First-principles data

AlCoFe<sub>2</sub> [Pmmm] was studied in r2SCAN meta-GGA, where its average volume per atom equals 12 Å³ per atom.